Simulation summary

Task: estimate the HISS result for the orthorhombic Ga5NAs4 (100) surface (Imm2) (film thickness 7.7 Å) (remark: doubtful: this k-mesh is coarse for a metal).
Answer: electron affinity χ 3.63 eV

Q: What does HSE06 give for the (11-20) surface of La2ZnCrO6 (R-3) (11.1 Å film)?
A: The electron affinity χ is 4.26 eV.

Task: estimate the HSE06 result for the (100) surface of Ba2MgAsSb (Cmc21) (7.1 Å film).
Answer: electron affinity χ 2.88 eV

Q: What does EV93 give for the rhombohedral YInSe2 (11-20) surface (R3m) (film thickness 6.1 Å)?
A: The electron affinity χ is 2.46 eV.

Task: estimate the LDA result for the trigonal ordered Si0.5Sn0.5 (10-10) surface (P-3m1) (3.7 Å film with H-terminated surfaces).
Answer: electron affinity χ 3.40 eV

Task: estimate the MGGAC result for the (100) surface of Ga5PSb4 (Imm2) (8.5 Å film).
Answer: electron affinity χ 4.04 eV

Q: What does HSEsol give for the monoclinic Ge2Si5C (010) surface (Cm) (film thickness 9.2 Å)?
A: The electron affinity χ is 4.50 eV.

Q: What does rev-vdW-DF2 give for a two-dimensional structure of rhombohedral InSbGeTe4 (R3m) (1L) (remark: doubtful)?
A: The electron affinity χ is 5.08 eV.